DFT results

orthorhombic Tl2B2S5 in #63
functional: r2SCAN+rVV10 shifted to the HSE06 gap
refractive index at long wavelengths: 2.40
electronic permittivity: 5.77
refractive index at 589 nm: 2.57
birefringence at long wavelengths: 0.364
birefringence at 589 nm: 0.413
Abbe number: 10